Simulation summary

Task: estimate the r2SCAN with spin–orbit coupling result for Ni2Ge (P63/mmc) (r2SCAN structure) (remark: the lattice has imaginary phonons at 295 K in one or more functionals).
Answer: product ρλ of resistivity and mean free path (constant mean free path, along a) 7.54 ×10⁻¹⁶ Ω m², product ρλ of resistivity and mean free path (constant mean free path, along c) 11.4 ×10⁻¹⁶ Ω m² and product ρλ of resistivity and mean free path (constant mean free path, from the conductivity's mean over directions) 8.50 ×10⁻¹⁶ Ω m²

Q: What does HSE give for Ba2BiSb2 (Immm) (relaxed using the r2SCAN functional, a the shortest axis and c the longest) (remark: without dispersion, so weakly bound layers or chains may lie too far apart)?
A: The product ρλ of resistivity and mean free path (constant mean free path, along a) is 35.2 ×10⁻¹⁶ Ω m², the product ρλ of resistivity and mean free path (constant mean free path, along b) is 13.0 ×10⁻¹⁶ Ω m², the product ρλ of resistivity and mean free path (constant mean free path, along c) is 385 ×10⁻¹⁶ Ω m² and the product ρλ of resistivity and mean free path (constant mean free path, from the conductivity's mean over directions) is 27.9 ×10⁻¹⁶ Ω m².

Task: estimate the r2SCAN with spin–orbit coupling result for ZrCo3B2 (P6/mmm) (remark: not checked against measurements; the phonons aren't converged; the lattice has imaginary phonons at 295 K in one or more functionals).
Answer: product ρλ of resistivity and mean free path (constant mean free path, along a) 22.9 ×10⁻¹⁶ Ω m², product ρλ of resistivity and mean free path (constant mean free path, along c) 5.04 ×10⁻¹⁶ Ω m² and product ρλ of resistivity and mean free path (constant mean free path, averaged over directions) 10.5 ×10⁻¹⁶ Ω m²

Task: estimate the RPBE result for ZrCo2Si2 (I4/mmm) (remark: not checked against measurements).
Answer: product ρλ of resistivity and mean free path (constant mean free path, along a) 16.7 ×10⁻¹⁶ Ω m², product ρλ of resistivity and mean free path (constant mean free path, along c) 8.50 ×10⁻¹⁶ Ω m² and product ρλ of resistivity and mean free path (constant mean free path, averaged over directions) 12.6 ×10⁻¹⁶ Ω m²

Q: What does LAK give for CaZn2Si2 (I4/mmm) (r2SCAN structure)?
A: The product ρλ of resistivity and mean free path (constant mean free path, along a) is 25.7 ×10⁻¹⁶ Ω m², the product ρλ of resistivity and mean free path (constant mean free path, along c) is 35.3 ×10⁻¹⁶ Ω m² and the product ρλ of resistivity and mean free path (constant mean free path, from the conductivity's mean over directions) is 28.3 ×10⁻¹⁶ Ω m².

Q: What does r²SCAN give for Sc3SnB (Pm-3m) (r2SCAN structure)?
A: The product ρλ of resistivity and mean free path (constant mean free path) is 59.6 ×10⁻¹⁶ Ω m².

Q: What does r²SCAN give for YPd3S4 (Pm-3n) (r2SCAN structure)?
A: The product ρλ of resistivity and mean free path (constant mean free path) is 27.7 ×10⁻¹⁶ Ω m².

Task: estimate the GGA-PBEsol result for alpha-ThSi2-type LaSi2 (remark: not checked against measurements).
Answer: product ρλ of resistivity and mean free path (constant mean free path, along a) 12.2 ×10⁻¹⁶ Ω m², product ρλ of resistivity and mean free path (constant mean free path, along c) 11.5 ×10⁻¹⁶ Ω m² and product ρλ of resistivity and mean free path (constant mean free path, averaged over directions) 11.9 ×10⁻¹⁶ Ω m²

Q: What does LAK give for gamma-ZrH (P4_2/mmc) (DFT-r2SCAN optimised crystal structure)?
A: The product ρλ of resistivity and mean free path (constant mean free path, along a) is 23.4 ×10⁻¹⁶ Ω m², the product ρλ of resistivity and mean free path (constant mean free path, along c) is 8.63 ×10⁻¹⁶ Ω m² and the product ρλ of resistivity and mean free path (constant mean free path, from the conductivity's mean over directions) is 14.9 ×10⁻¹⁶ Ω m².

Q: What does HSE give for B2 ScZn (DFT-r2SCAN optimised crystal structure)?
A: The product ρλ of resistivity and mean free path (constant mean free path) is 10.9 ×10⁻¹⁶ Ω m².

Task: estimate the r²SCAN result for Zr4CuP (P4/mcc) (DFT-r2SCAN optimised crystal structure).
Answer: product ρλ of resistivity and mean free path (constant mean free path, along a) 21.3 ×10⁻¹⁶ Ω m², product ρλ of resistivity and mean free path (constant mean free path, along c) 12.8 ×10⁻¹⁶ Ω m² and product ρλ of resistivity and mean free path (constant mean free path, from the conductivity's mean over directions) 17.5 ×10⁻¹⁶ Ω m²

Q: What does LAK give for Li2Pt (P6/mmm) (r2SCAN structure) (remark: the lattice has imaginary phonons at 295 K in one or more functionals)?
A: The product ρλ of resistivity and mean free path (constant mean free path, along a) is 28.2 ×10⁻¹⁶ Ω m², the product ρλ of resistivity and mean free path (constant mean free path, along c) is 6.60 ×10⁻¹⁶ Ω m² and the product ρλ of resistivity and mean free path (constant mean free path, from the conductivity's mean over directions) is 13.5 ×10⁻¹⁶ Ω m².